Crystal	Symmetry	Case	Functional	Remark	Result
InGaZnO4	P2/m	Au-on-Ga substitution (AuGa), Ga and Zn ordered in rows, charge +1, spin 1/2, about Cs symmetry, nucleus: O with 2 Zn at 2.00 Å, 1 Ga at 2.10 Å and 1 Au at 2.24 Å, with the most spin	HSE	-	¹⁷O isotropic hyperfine coupling constant -61.8 MHz; ¹⁷O dipolar hyperfine coupling T (A∥ = a_iso + 2T) -87.2 MHz; ¹⁷O NQCC -10.9 MHz; ηQ 0.03; integrated spin magnetization in the atom's Voronoi volume 0.544 electrons; l = 0 projected spin population in the atom's PAW sphere 0.011 electrons
the gas-phase reaction Y(tfac)3 → Y(tfac)2 + tfac	-	tfac: trifluoroacetylacetonato	a collision-limit estimate on ωB97M-V//PBE0-D3(BJ)	not checked against measurements; the functionals disagree widely	common logarithm of an upper bound on the high-pressure-limit rate constant in s⁻¹ at 200 °C -36.4; common logarithm of an upper bound on the high-pressure-limit rate constant in s⁻¹ at 300 °C -26.4; common logarithm of an upper bound on the high-pressure-limit rate constant in s⁻¹ at 400 °C -19.3